Computed values

| Compound | Symmetry | Method | Result |
|---|---|---|---|
| Pu2ZnBa3O9 | P-3m1 | r2SCAN shifted to the HSE06 gap | refractive index at 589 nm (across c) 2.19; refractive index at 589 nm (along c) 2.23 |
| FeZnAc2O6 | C2/m | r2SCAN+U | energy of formation -2.73 eV per atom |